Computed values

1. Fr2Ag2ZrTe4 (C222): r²SCAN+rVV10 electron effective mass m* 0.66 m_e
2. monoclinic Na3PaGe2Te6 (#12): r²SCAN+rVV10 electron effective mass m* 44.00 m_e
3. PtN2S2 (C2/m): r²SCAN+rVV10 electron effective mass m* 0.75 m_e
4. orthorhombic CsCaI3 (Pnma): r²SCAN+rVV10 electron effective mass m* 0.83 m_e
5. monoclinic Tl2AgUBr8 (#10): r²SCAN+U electron effective mass m* 25.00 m_e
6. CaBiO2F (P21/m): DFT-r2SCAN electron effective mass m* 0.81 m_e
7. GaSnSbO6 (P-31c): DFT-r2SCAN electron effective mass m* 0.22 m_e
8. Ba2CaBi2 (Cmc21): r²SCAN+rVV10 electron effective mass m* 0.39 m_e
9. MoTeS (R3m): r²SCAN+rVV10 electron effective mass m* 0.69 m_e
10. monoclinic GaV3O9 (#15): DFT-r2SCAN electron effective mass m* 4.30 m_e
11. triclinic Cd(N2H5)2(SO4)2 (cadmium hydrazinium sulfate) (#2): r²SCAN+rVV10 electron effective mass m* 0.80 m_e
12. monoclinic Tl3CrSe3 (#11): r²SCAN+rVV10 electron effective mass m* 0.27 m_e
13. trigonal Li2ZrN2 (lithium zirconium nitride) (#164): DFT-r2SCAN electron effective mass m* 0.82 m_e
14. CdMoO2(PO4) (P21/c): r²SCAN+U electron effective mass m* 37.00 m_e
15. monoclinic C6H20N2O8P2 (#14): r²SCAN+rVV10 electron effective mass m* 1.60 m_e
16. tetragonal spinel copper manganite: DFT-HSE06 electron effective mass m* 1.80 m_e
17. monoclinic Rb3Ce2AcSe6 (#12): r²SCAN+rVV10 electron effective mass m* 27.00 m_e
18. rhombohedral K2SrBe2F8 (#166): DFT-r2SCAN electron effective mass m* 0.57 m_e
19. monoclinic Fr3CoO3 (#11): r²SCAN+U+rVV10 electron effective mass m* 7.80 m_e
20. K3TaTe3S (R3m): r²SCAN+rVV10 electron effective mass m* 1.20 m_e
21. orthorhombic CsAu2AsSe4 (#23): r²SCAN+rVV10 electron effective mass m* 1.00 m_e
22. cubic Ba4CuNb3O12 (#229): DFT-r2SCAN electron effective mass m* 2.80 m_e
23. orthorhombic AuSH (#39): r²SCAN+rVV10 electron effective mass m* 0.51 m_e
24. triclinic IBrCl2 (#2): r²SCAN+rVV10 electron effective mass m* 0.67 m_e
25. Mg3(TeO3)2Br2 (C2/m): r²SCAN+rVV10 electron effective mass m* 0.76 m_e
26. orthorhombic CsYMnS3 (#63): r²SCAN+rVV10 electron effective mass m* 2.50 m_e
27. B-type thulium(III) oxide: DFT-r2SCAN electron effective mass m* 1.00 m_e
28. rhombohedral Ca2SeCl2 (#166): r²SCAN+rVV10 electron effective mass m* 0.77 m_e
29. triclinic C13H14N4O5 (#2): r²SCAN+rVV10 electron effective mass m* 13.00 m_e
30. triclinic C18H18BNO (#2): r²SCAN+rVV10 electron effective mass m* 7.60 m_e
31. Ac2NpN2Te2 (C2/m): r²SCAN+rVV10 electron effective mass m* 0.24 m_e
32. orthorhombic C2H6O6Sr (#19): r²SCAN+rVV10 electron effective mass m* 7.10 m_e